First-principles data

Q: What does PET-OMat-S (machine-learned potential) give for TiSn3S6Se2 (space group C2/m, #12)?
A: The cell volume per atom is 24.2 A^3/atom.